First-principles data

[HSE] ferroelectric orthorhombic hafnia, Sr–Ta complex (SrHf–TaHf) (remark: some electrons of Sr_Hf–Ta_Hf(-6) may be the host's own; Sr_Hf–Ta_Hf(-6) may not be converged; some electrons of Ta_Hf(-4) may be the host's own): Eb (positive if bound) for (Sr_Hf-Ta_Hf)[6−] formed from Sr_Hf[2−] + Ta_Hf[4−] = -0.93 eV
[HSE] baddeleyite (zirconium dioxide), Hf–vacancy complex (HfZr–VO): Eb (positive if bound) for Fermi level at the host's own trapped hole's level = 0.01 eV, Eb (positive if bound) for EF = Ev + Eg/2 = 0.01 eV, Eb (positive if bound) for n-type limit, EF = Ec = -0.04 eV, Eb (positive if bound) for neutral pair from neutral constituents = -0.03 eV
[PBE0] α-aluminum oxide [R-3c, no. 167], Ga–N complex (GaAl–NO): Eb (positive if bound) for (Ga_Al-N_O)[3+] formed from Ga_Al[0] + N_O[3+] = 0.22 eV, Eb (positive if bound) for (Ga_Al-N_O)[2+] formed from Ga_Al[0] + N_O[2+] = 0.21 eV, Eb (positive if bound) for (Ga_Al-N_O)[1+] formed from Ga_Al[0] + N_O[1+] = 0.14 eV, Eb (positive if bound) for (Ga_Al-N_O)[0] formed from Ga_Al[0] + N_O[0] = 0.11 eV, Eb (positive if bound) for (Ga_Al-N_O)[1−] formed from Ga_Al[0] + N_O[1−] = 0.33 eV
[HSE] α-quartz SiO2 [P3221], F on O's site next to interstitial H (remark: the host may rearrange around F_O(0)): Eb (positive if bound) for neutral pair from neutral constituents = 4.43 eV